Simulation summary

When W interstitial in a-MoN (relaxed from the largest voids, mean over sites) is calculated with RPBE on r²SCAN geometries (remark: not checked against measurements; a learned potential made the glass), the formation energy with μ_W = E(bulk W) is 0.91 eV. When Y interstitial in a-SiO₂ (charge +2, Fermi level at mid-gap, mean over cells' lowest sites) is calculated with PBEsol on r²SCAN geometries (remark: not checked against measurements; a learned potential made the glass; charge or spin leaves the guest in some cells), the formation energy with μ_Y = E(bulk Y) is 0.01 eV and the solution energy relative to a free Y atom is -4.60 eV. We ran DD-PBE0 on r²SCAN geometries on Cu interstitial in a-SrTiO₃ (charge +2, Fermi level at mid-gap, mean over cells' lowest sites) (remark: not checked against measurements; a learned potential made the glass) and found that its solution energy relative to a free Cu atom is -2.79 eV. We ran PBEsol on r²SCAN geometries on Ru on N's site in Mo2N (space group I41/amd) (rich limits set by the pure elements or spontaneous vacancies, ignoring other compounds) (remark: not checked against measurements; the host's order may not be its lowest; the perfect host can distort, which makes this less sure) and found that its solution energy of Ru under Mo-rich conditions, relative to bulk Ru is 6.05 eV and its solution energy of Ru under N-rich conditions, relative to bulk Ru is 6.64 eV. We ran r²SCAN+rVV10 on one N2 molecule in amorphous-phase SiO₂ (at one cell's lowest site, centred 3.2 Å from the nearest atom of the undisturbed glass, closest contact N to O 3.16 Å) (remark: not checked against measurements; a learned potential made the glass) and found that its binding energy of the dissolved species in the host (free gas as zero, negative if bound) is -0.25 eV and its zero-point vibrational energy (ZPVE) correction to the solution energy is 0.02 eV. When an aluminum interstitial defect (Alᵢ) in hexagonal zirconium boride (space group P6/mmm, hexagonal) is calculated with r2SCAN (remark: not checked against measurements; may not be converged with the cell's size; it pushes an atom of B off its site), the heat of solution of Al from bulk aluminum is 8.09 eV. We ran r2SCAN on a hydrogen interstitial defect (Hᵢ) in cubic Mo₃Al (space group Pm-3n, cubic) (most stable site, H next to 3 Mo and 1 Al, H taken from H2 gas) (remark: not checked against measurements) and found that its solution energy without ZPE correction is 0.48 eV and its dissolution energy including zero-point vibrational energy is 0.56 eV. When one NH3 molecule in SiO₂ (amorphous, Si:OH = 6:1, model formula Si₃₆O₇₅H₆) (at one cell's lowest site, centred 2.52 Å from the nearest atom of the undisturbed glass, closest contact N to H 1.65 Å) is calculated with rev-vdW-DF2 on r²SCAN+rVV10 geometries (remark: not checked against measurements; the glass is a bond-switching model), the binding energy of the dissolved species in the host (free gas as zero, negative if bound) is -0.71 eV. We ran PBEsol on r²SCAN geometries on silver at the zirconium position (Ag_Zr) in cubic zirconium(III) nitride (space group Fm-3m, cubic) (remark: not checked against measurements) and found that its defect formation energy of dissolved Ag, chemical potentials fixed by bulk Ag and bulk Zr is 5.33 eV. We ran r²SCAN+rVV10 on rescaled r²SCAN geometries on an oxygen interstitial defect (Oᵢ) in cubic scandium trialuminide (space group Pm-3m, cubic) (most stable site, O next to 3 Al and 1 Sc, O taken from H2O with release of H2) (remark: not checked against measurements) and found that its solution energy without ZPE correction is -0.66 eV and its dissolution energy with r2SCAN zero-point correction is -0.87 eV. We ran RPBE on r²SCAN geometries on zinc at the tungsten position (Zn_W) in cubic tungsten mononitride (space group Pm-3m, cubic) (remark: not checked against measurements) and found that its defect formation energy of dissolved Zn, chemical potentials fixed by bulk Zn and bulk W is 2.68 eV. When the V_Ni–B complex in cubic nickel monoaluminide (space group Pm-3m, cubic) (B next to 8 Al and 6 Ni, including the vacancy's formation, B taken from α-rhombohedral B, removed Ni referred to the pure element) is calculated with RPBE on rescaled r²SCAN geometries (remark: not checked against measurements), the solution energy without ZPE correction is 2.65 eV. When the V_Al–C complex in cubic OsAl (space group Pm-3m, cubic) (C next to 4 Os and 1 Al, including the vacancy's formation, C taken from CH4 with release of H2, removed Al referred to the pure element) is calculated with r²SCAN+rVV10 on rescaled r²SCAN geometries (remark: not checked against measurements), the solution energy without ZPE correction is 5.32 eV and the dissolution energy with r2SCAN zero-point correction is 4.76 eV. When interstitial N in TiAl (space group P4/mmm) (most stable site, N next to 2 Al and 4 Ti, N taken from NH3 with release of H2) is calculated with PBEsol on rescaled r²SCAN geometries (remark: not checked against measurements; run without spin, though r2SCAN would give the crystal moments), the solution energy without ZPE correction is -1.29 eV and the dissolution energy with r2SCAN zero-point correction is -1.70 eV. We ran r²SCAN on r²SCAN+rVV10 geometries on one Kr atom in hydrogenated amorphous silicon carbide (SiC:H) with 42% H (modelled as Si40C44H60) (at one cell's lowest site, centred 1.64 Å from the nearest atom of the undisturbed glass, closest contact Kr to H 2.37 Å) (remark: not checked against measurements; the glass is a bond-switching model) and found that its binding energy of the dissolved species in the host (free gas as zero, negative if bound) is 0.96 eV. We ran rev-vdW-DF2 on r²SCAN+rVV10 geometries on one CO2 molecule in amorphous SiBCN with 8% H (modelled as Si28B24N54C8H10) (at one cell's lowest site, centred 3.12 Å from the nearest atom of the undisturbed glass, closest contact O to H 2.53 Å) (remark: not checked against measurements; the glass is a bond-switching model; for the intact gas, which may also react with the glass) and found that its binding energy of the dissolved species in the host (free gas as zero, negative if bound) is -0.54 eV.